Computed values

compound, symmetry, case, method, remark, surface energy [J/m²]
(001)-oriented tetragonal AlCu2 surface, I41/amd, 16.7 Å slab, GGA-PBEsol, -, 1.65
(100)-oriented tetragonal Pt3LaSb surface, I4mm, 6.2 Å slab, GGA-PBEsol, -, 1.18
(100)-oriented orthorhombic B2NP surface, Pmn21, 4.3 Å slab, MS0, doubtful: it includes the strain energy of another functional's geometry, 0.77
(110)-oriented CsCl-type TcV surface, -, 8.5 Å slab, GGA-PBEsol, -, 3.30
Au5Cu4, I4/mmm, "(001) surface, 5.5 Å film", HSE, doubtful: it includes the strain energy of another functional's geometry, 1.14
(10-10)-oriented hexagonal PdY2As2 surface, P63mc, 7.4 Å slab, r²SCAN, -, 1.56
(100)-oriented inverse trirutile WCr2O6 surface, P42/mnm, 4.6 Å slab, MACE-MPA-0 (machine-learned potential), not the ground state, 1.30
(100)-oriented monoclinic Sn5Se5S surface, C2/m, 18.3 Å slab, GGA-PBEsol, -, 0.56
La2ScAg, P4mm, "(110) surface, 20.1 Å film", HSE, doubtful: it includes the strain energy of another functional's geometry, 0.75
(001)-oriented orthorhombic PdLaGe2 surface, Cmcm, 8.8 Å slab, GGA-PBEsol, -, 1.07
(110)-oriented tetragonal Zn4Pt5Sc surface, P4/mmm, 8.2 Å slab, HSEsol, doubtful: it includes the strain energy of another functional's geometry, 1.83
(110)-oriented tetragonal Hf5C4N surface, I4/m, 10.3 Å slab, r2SCAN+SOC, doubtful: it includes the strain energy of another functional's geometry, 2.95